Simulation summary

At the r2SCAN+rVV10 level, the ilmenite phase of CaGeO3 (sp. gr. R-3, zero applied stress) (remark: not checked against measurements; the ilmenite-type cell's phonons weren't tested) shows a mean bond length of Ca of 2.312 Å, an effective coordination number of Ca of 5.6, a mean bond length of Ge of 1.918 Å and an effective coordination number of Ge of 5.9.
According to r2SCAN+rVV10, the Ruddlesden-Popper form of Ca3Ti2O7 ((001) film at +2% biaxial strain, space group Cmc21) (remark: not checked against measurements) has a mean bond length of Ca of 2.426 Å, a shortest bond of Ca of 2.264 Å, an effective coordination number of Ca of 6.6, a largest displacement of Ca from its ideal site of 0.30 Å, a mean bond length of Ti of 1.955 Å and a shortest bond of Ti of 1.902 Å.
According to r2SCAN+rVV10, CaHfO3 perovskite (Pnma phase, (001) film biaxially strained by 0%) (remark: not checked against measurements; functionals give different space groups) has a mean bond length of Ca of 2.443 Å, a shortest bond of Ca of 2.317 Å, an effective coordination number of Ca of 6.4, a largest displacement of Ca from its ideal site of 0.30 Å, a mean bond length of Hf of 2.079 Å and a shortest bond of Hf of 2.075 Å.
At the r2SCAN+rVV10 level, CaTiO3 perovskite (film with -1% biaxial strain in the (001) plane, Pm symmetry) (remark: not checked against measurements) shows a mean bond length of Ca of 2.448 Å, a shortest bond of Ca of 2.303 Å, an effective coordination number of Ca of 7.6, a largest displacement of Ca from its ideal site of 0.26 Å, a mean bond length of Ti of 1.945 Å and a shortest bond of Ti of 1.919 Å.
According to r2SCAN+rVV10, the Ruddlesden-Popper form of Ca2TiO4 ((001)-oriented film, -2% in-plane biaxial strain, Pbca phase) (remark: not checked against measurements) has a mean bond length of Ca of 2.434 Å, a shortest bond of Ca of 2.279 Å, an effective coordination number of Ca of 6.4, a largest displacement of Ca from its ideal site of 0.14 Å, a mean bond length of Ti of 1.932 Å and a shortest bond of Ti of 1.909 Å.
At the r2SCAN+rVV10 level, perovskite CaTiO3 with 1 Ca for Ti and 1 O vacancy in 8 formula units (lowest arrangement found, stress-free, space group P1) (remark: not checked against measurements) shows a mean bond length of Ca of 2.414 Å, a shortest bond of Ca of 2.158 Å, an effective coordination number of Ca of 6.8, a largest displacement of Ca from its ideal site of 0.41 Å, a mean bond length of Ti of 1.937 Å and a shortest bond of Ti of 1.740 Å.
At the r2SCAN+rVV10 level, perovskite CaTiO3 with 2 Zr for Ti in 8 formula units (one quasi-random cell, stress-free, space group P21) (remark: not checked against measurements; functionals give different space groups) shows a mean bond length of Ca of 2.453 Å, a shortest bond of Ca of 2.287 Å, an effective coordination number of Ca of 7.2, a largest displacement of Ca from its ideal site of 0.32 Å, a mean bond length of Zr of 2.069 Å and a shortest bond of Zr of 2.045 Å.
According to r2SCAN+rVV10, CaTiO3 (perovskite, 8 f.u.) with Y-for-Ti substitution (×2) and O vacancy (×1) (most favorable arrangement found, P1 symmetry, no external stress) (remark: not checked against measurements) has a mean bond length of Ca of 2.440 Å, a shortest bond of Ca of 2.232 Å, an effective coordination number of Ca of 6.6, a largest displacement of Ca from its ideal site of 0.47 Å, a mean bond length of Y of 2.211 Å and a shortest bond of Y of 2.138 Å.
According to r2SCAN+rVV10, CaZrO3 perovskite (P21/m phase, (001) film, biaxial strain of -1%) (remark: not checked against measurements) has a mean bond length of Ca of 2.424 Å, a shortest bond of Ca of 2.300 Å, an effective coordination number of Ca of 6.3, a largest displacement of Ca from its ideal site of 0.32 Å, a mean bond length of Zr of 2.091 Å and a shortest bond of Zr of 2.077 Å.
According to r2SCAN+rVV10, the Ruddlesden-Popper phase Sr2TiO4 with 2 Ca substituted for Sr in a cell of 4 formula units (most stable ordering identified (Cm), optimized at zero stress) (remark: not checked against measurements; its symmetry isn't settled) has a mean bond length of Ca of 2.505 Å, a shortest bond of Ca of 2.340 Å, an effective coordination number of Ca of 7.2, a largest displacement of Ca from its ideal site of 0.15 Å, a mean bond length of Sr of 2.644 Å and a shortest bond of Sr of 2.369 Å.
According to r2SCAN+rVV10, CaTiO3 (perovskite, 8 f.u.) with Al-for-Ti substitution (×2) and O vacancy (×1) (most favorable arrangement found, P1 symmetry, no external stress) (remark: not checked against measurements) has a mean bond length of Ca of 2.477 Å, a shortest bond of Ca of 2.281 Å, an effective coordination number of Ca of 7.7, a largest displacement of Ca from its ideal site of 0.22 Å, a mean bond length of Ti of 1.948 Å and a shortest bond of Ti of 1.910 Å.
According to r2SCAN+rVV10, Ca-substituted perovskite SrHfO3 (6 Ca on Sr sites per 8 formula units) (one special quasirandom structure, stress-free, space group P21/m) (remark: not checked against measurements) has a mean bond length of Ca of 2.466 Å, a shortest bond of Ca of 2.331 Å, an effective coordination number of Ca of 6.5, a largest displacement of Ca from its ideal site of 0.30 Å, a mean bond length of Sr of 2.581 Å and a shortest bond of Sr of 2.438 Å.
At the r2SCAN+rVV10 level, the Ruddlesden-Popper form of Ca3Zr2O7 (stress-free, space group Cmc21) (remark: not checked against measurements) shows a mean bond length of Ca of 2.384 Å, a shortest bond of Ca of 2.250 Å, an effective coordination number of Ca of 5.6, a largest displacement of Ca from its ideal site of 0.43 Å, a mean bond length of Zr of 2.100 Å and a shortest bond of Zr of 2.070 Å.